First-principles data

| Compound | System | Functional | Remark | Binding energy to a neighbouring W vacancy (positive if they attract) [eV] | Activation energy of the vacancy hop relative to W's own (barrier difference less binding) [eV] |
|---|---|---|---|---|---|
| Mo atom occupying an W site in amorphous W4N | sample mean, one value per site | DFT-r2SCAN | not checked against measurements; a learned potential made the glass; some hops differ from the host atom's; sites were chosen for an easy hop of the host's atom | 0.01 | -0.17 |
| Hf atom occupying an W site in amorphous W2N | sample mean, one value per site | DFT-r2SCAN | not checked against measurements; a learned potential made the glass; sites were chosen for an easy hop of the host's atom | 0.34 | -1.38 |